Simulation summary

La₇Sc (Fm3̄m, No. 225)
functional: r²SCAN
number of electrons in occupied 5d states per La atom: 2.4
occupied La 5d band center relative to the Fermi level: -0.96 eV
number of electrons in occupied 4f states per La atom: 0.1
occupied La 4f band center relative to the Fermi level: -0.60 eV
number of electrons in occupied 3d states per Sc atom: 1.4
occupied Sc 3d band center relative to the Fermi level: -0.78 eV

La₆PdGa₂ (P6̄2m, No. 189)
functional: r²SCAN
number of electrons in occupied 5d states per La atom: 2.2
occupied La 5d band center relative to the Fermi level: -1.32 eV
number of electrons in occupied 4f states per La atom: 0.1
occupied La 4f band center relative to the Fermi level: -1.03 eV
number of electrons in occupied 4d states per Pd atom: 9.2
occupied Pd 4d band center relative to the Fermi level: -3.39 eV

TlLuNb₆Cl₁₈ (R3, No. 146)
functional: r²SCAN
number of electrons in occupied 4d states per Nb atom: 3.8
occupied Nb 4d band centre relative to the VBM: -3.20 eV
number of electrons in occupied 3p states per Cl atom: 5.3
occupied Cl 3p band centre relative to the VBM: -4.42 eV

AgBi₂NbO₆ (P2₁/c, No. 14)
functional: r²SCAN
number of electrons in occupied 4d states per Ag atom: 9.8
occupied Ag 4d band centre relative to the VBM: -2.33 eV
number of electrons in occupied 6s states per Bi atom: 1.7
occupied Bi 6s band centre relative to the VBM: -8.43 eV
number of electrons in occupied 6p states per Bi atom: 1.3
occupied Bi 6p band centre relative to the VBM: -4.15 eV

Rh₂SbTe (P6̄m2, No. 187)
functional: r²SCAN
number of electrons in occupied 5s states per Te atom: 1.7
occupied Te 5s band center relative to the Fermi level: -12.60 eV
number of electrons in occupied 5p states per Te atom: 4.0
occupied Te 5p band center relative to the Fermi level: -4.62 eV

CaLaRh2As2 (Imm2)
functional: r²SCAN
number of electrons in occupied 5d states per La atom: 2.0
occupied La 5d band center relative to the Fermi level: -2.59 eV
number of electrons in occupied 4f states per La atom: 0.2
occupied La 4f band center relative to the Fermi level: -1.73 eV
number of electrons in occupied 4d states per Rh atom: 8.5
occupied Rh 4d band center relative to the Fermi level: -2.33 eV

SrZnPF (P4/nmm, No. 129)
functional: r²SCAN
number of electrons in occupied 3d states per Zn atom: 10
occupied Zn 3d band centre relative to the VBM: -7.19 eV
number of electrons in occupied 3p states per P atom: 4.8
occupied P 3p band centre relative to the VBM: -2.40 eV
number of electrons in occupied 2p states per F atom: 5.8
occupied F 2p band centre relative to the VBM: -5.86 eV

La₂CuIrO₆ (P2₁/m, No. 11)
functional: r2SCAN+U
number of electrons in occupied 5d states per Ir atom: 6.7
occupied Ir 5d band center relative to the Fermi level: -3.37 eV
number of electrons in occupied 2p states per O atom: 4.9
occupied O 2p band center relative to the Fermi level: -3.73 eV

TlPbSnBr₅ (C2/c, No. 15)
functional: r2SCAN+rVV10
number of electrons in occupied 6s states per Tl atom: 2.0
occupied Tl 6s band centre relative to the VBM: -3.80 eV
number of electrons in occupied 6p states per Tl atom: 0.8
number of electrons in occupied 6s states per Pb atom: 2.0
occupied Pb 6s band centre relative to the VBM: -6.92 eV
number of electrons in occupied 6p states per Pb atom: 1.4

FeNi₆Sb (P4/mmm, No. 123)
functional: r²SCAN
number of electrons in occupied 3d states per Fe atom: 6.5
occupied Fe 3d band center relative to the Fermi level: -3.90 eV
number of electrons in occupied 3d states per Ni atom: 8.9
occupied Ni 3d band center relative to the Fermi level: -2.30 eV
number of electrons in occupied 5s states per Sb atom: 1.6
occupied Sb 5s band center relative to the Fermi level: -11.08 eV

CsRbZrO₃ (C2/c, No. 15)
functional: r²SCAN
number of electrons in occupied 5p states per Cs atom: 5.9
occupied Cs 5p band centre relative to the VBM: -7.59 eV
number of electrons in occupied 4p states per Rb atom: 6.0
occupied Rb 4p band centre relative to the VBM: -9.34 eV
number of electrons in occupied 4d states per Zr atom: 1.9
occupied Zr 4d band centre relative to the VBM: -2.04 eV

Ag₄Au₂In (C2/m, No. 12)
functional: r²SCAN
number of electrons in occupied 4d states per Ag atom: 9.9
occupied Ag 4d band center relative to the Fermi level: -4.71 eV
number of electrons in occupied 5d states per Au atom: 9.7
occupied Au 5d band center relative to the Fermi level: -4.41 eV
number of electrons in occupied 5s states per In atom: 1.5
occupied In 5s band center relative to the Fermi level: -5.58 eV

Hg₃AsSe₄Br (P6₃mc, No. 186)
functional: r2SCAN+rVV10
number of electrons in occupied 5d states per Hg atom: 9.9
occupied Hg 5d band centre relative to the VBM: -6.28 eV
number of electrons in occupied 4s states per As atom: 1.8
occupied As 4s band centre relative to the VBM: -10.25 eV
number of electrons in occupied 4p states per As atom: 2.9
number of electrons in occupied 4p states per Se atom: 4.6

BaCuInSn₂ (Imm2, No. 44)
functional: r²SCAN
number of electrons in occupied 5p states per Ba atom: 6.0
occupied Ba 5p band center relative to the Fermi level: -13.96 eV
number of electrons in occupied 3d states per Cu atom: 9.8
occupied Cu 3d band center relative to the Fermi level: -3.23 eV
number of electrons in occupied 5s states per In atom: 1.4
occupied In 5s band center relative to the Fermi level: -5.15 eV

C₁₀H₁₁BrN₄ (P1̄, No. 2)
functional: r2SCAN+rVV10
number of electrons in occupied 2p states per C atom: 2.8
occupied C 2p band centre relative to the VBM: -4.92 eV
number of electrons in occupied 1s states per H atom: 0.7
occupied H 1s band centre relative to the VBM: -5.57 eV
number of electrons in occupied 2p states per N atom: 3.2
occupied N 2p band centre relative to the VBM: -3.98 eV

Sc4RhIr3 (I4/mmm)
functional: r²SCAN
number of electrons in occupied 3d states per Sc atom: 1.8
occupied Sc 3d band center relative to the Fermi level: -3.02 eV
number of electrons in occupied 4d states per Rh atom: 8.4
occupied Rh 4d band center relative to the Fermi level: -2.95 eV
number of electrons in occupied 5d states per Ir atom: 8.1
occupied Ir 5d band center relative to the Fermi level: -3.19 eV

PdRuTe₄ (P2₁/c, No. 14)
functional: r²SCAN
number of electrons in occupied 4d states per Pd atom: 9.2
occupied Pd 4d band center relative to the Fermi level: -3.51 eV
number of electrons in occupied 4d states per Ru atom: 7.5
occupied Ru 4d band center relative to the Fermi level: -2.56 eV
number of electrons in occupied 5s states per Te atom: 1.8
occupied Te 5s band center relative to the Fermi level: -12.13 eV

RbBaCrS₄ (P2₁/m, No. 11)
functional: r2SCAN+rVV10
number of electrons in occupied 3p states per S atom: 4.8
occupied S 3p band center relative to the Fermi level: -2.66 eV

C₁₂H₁₂N₄O₂S (P1̄, No. 2)
functional: r2SCAN+rVV10
number of electrons in occupied 2p states per C atom: 2.8
occupied C 2p band centre relative to the VBM: -4.82 eV
number of electrons in occupied 1s states per H atom: 0.7
occupied H 1s band centre relative to the VBM: -5.40 eV
number of electrons in occupied 2p states per O atom: 4.4
occupied O 2p band centre relative to the VBM: -3.47 eV

Ac2CrO6 (C2/c)
functional: r²SCAN
number of electrons in occupied 3d states per Cr atom: 3.9
occupied Cr 3d band centre relative to the VBM: -4.70 eV
number of electrons in occupied 6d states per Ac atom: 1.1
occupied Ac 6d band centre relative to the VBM: -1.94 eV
number of electrons in occupied 5f states per Ac atom: 0.4
occupied Ac 5f band centre relative to the VBM: -1.51 eV

BaNiRuAs2 (I-4m2)
functional: r²SCAN
number of electrons in occupied 4s states per As atom: 1.7
occupied As 4s band center relative to the Fermi level: -11.85 eV
number of electrons in occupied 4p states per As atom: 3.9
occupied As 4p band center relative to the Fermi level: -4.08 eV

Mg6In2Ga (P-62m)
functional: r²SCAN
number of electrons in occupied 5s states per In atom: 1.6
occupied In 5s band center relative to the Fermi level: -5.73 eV
number of electrons in occupied 5p states per In atom: 3.5
occupied In 5p band center relative to the Fermi level: -2.46 eV
number of electrons in occupied 4s states per Ga atom: 1.6
occupied Ga 4s band center relative to the Fermi level: -6.50 eV

KCeCu₂F₈ (I422, No. 97)
functional: r2SCAN+U
number of electrons in occupied 3p states per K atom: 6.0
occupied K 3p band centre relative to the VBM: -12.49 eV
number of electrons in occupied 5d states per Ce atom: 0.9
occupied Ce 5d band centre relative to the VBM: -6.00 eV
number of electrons in occupied 4f states per Ce atom: 1.1
occupied Ce 4f band centre relative to the VBM: -0.58 eV

LiAg₂IBr₂ (Cmc2₁, No. 36)
functional: r2SCAN+rVV10
number of electrons in occupied 4d states per Ag atom: 9.9
occupied Ag 4d band centre relative to the VBM: -2.27 eV
number of electrons in occupied 5p states per I atom: 5.6
occupied I 5p band centre relative to the VBM: -1.91 eV
number of electrons in occupied 4p states per Br atom: 5.6
occupied Br 4p band centre relative to the VBM: -2.63 eV

C₂₀H₂₂CdN₈O₆ (P1̄, No. 2)
functional: r2SCAN+rVV10
number of electrons in occupied 4d states per Cd atom: 9.9
occupied Cd 4d band centre relative to the VBM: -6.87 eV
number of electrons in occupied 2p states per C atom: 2.7
occupied C 2p band centre relative to the VBM: -5.15 eV
number of electrons in occupied 2p states per O atom: 4.5
occupied O 2p band centre relative to the VBM: -3.56 eV

TaMoTe₄ (Pmn2₁, No. 31)
functional: r2SCAN+rVV10
number of electrons in occupied 5d states per Ta atom: 4.1
occupied Ta 5d band center relative to the Fermi level: -2.36 eV
number of electrons in occupied 4d states per Mo atom: 5.4
occupied Mo 4d band center relative to the Fermi level: -2.27 eV
number of electrons in occupied 5s states per Te atom: 1.8
occupied Te 5s band center relative to the Fermi level: -11.30 eV

Sc₂HfRh₅Si₂ (P4/mbm, No. 127)
functional: r²SCAN
number of electrons in occupied 3p states per Si atom: 2.7
occupied Si 3p band center relative to the Fermi level: -4.70 eV

Ti₂WZn (P4/mmm, No. 123)
functional: r²SCAN
number of electrons in occupied 3d states per Ti atom: 3.0
occupied Ti 3d band center relative to the Fermi level: -1.48 eV
number of electrons in occupied 5d states per W atom: 5.2
occupied W 5d band center relative to the Fermi level: -1.79 eV
number of electrons in occupied 3d states per Zn atom: 9.9
occupied Zn 3d band center relative to the Fermi level: -7.07 eV

Cs2RbInSb2 (Ibam)
functional: r2SCAN+rVV10
number of electrons in occupied 5p states per Cs atom: 6.0
occupied Cs 5p band centre relative to the VBM: -9.65 eV
number of electrons in occupied 4p states per Rb atom: 6.0
occupied Rb 4p band centre relative to the VBM: -12.15 eV
number of electrons in occupied 5s states per In atom: 1.2
occupied In 5s band centre relative to the VBM: -5.14 eV

Ag₃SbSe₃ (P2₁/c, No. 14)
functional: r²SCAN
number of electrons in occupied 4d states per Ag atom: 9.8
occupied Ag 4d band centre relative to the VBM: -3.69 eV
number of electrons in occupied 5s states per Sb atom: 1.8
occupied Sb 5s band centre relative to the VBM: -8.63 eV
number of electrons in occupied 5p states per Sb atom: 2.6
number of electrons in occupied 4p states per Se atom: 4.7

La2Zr3Sn4 (P21/c)
functional: r²SCAN
number of electrons in occupied 5s states per Sn atom: 1.3
occupied Sn 5s band center relative to the Fermi level: -7.45 eV
number of electrons in occupied 5p states per Sn atom: 2.9
occupied Sn 5p band center relative to the Fermi level: -2.21 eV

BaYBSe₄ (P2₁/m, No. 11)
functional: r2SCAN+rVV10
number of electrons in occupied 5p states per Ba atom: 6.0
occupied Ba 5p band centre relative to the VBM: -13.10 eV
number of electrons in occupied 4d states per Y atom: 1.7
number of electrons in occupied 2p states per B atom: 2.3
number of electrons in occupied 4p states per Se atom: 4.7
occupied Se 4p band centre relative to the VBM: -2.54 eV